First-principles data

crystal, system, functional, remark, shortest adsorbate-to-substrate H–Ir bond distance [Å]
atomic H adsorbed on Al/Ir-terminated IrAl(110) precovered with 2.9 CH₂CHCH₂ per nm², simulation cell of 1.02 nm² in the surface plane, rev-vdW-DF2, -, 1.63
H* on Si-terminated IrSi(011) (b < a < c) pre-covered with 5.7 F nm⁻², simulation cell of 1.57 nm² in the surface plane, rev-vdW-DF2, the surface itself rearranges; an adsorbed state may be short-lived; the layer has a lower arrangement that the search missed, 1.59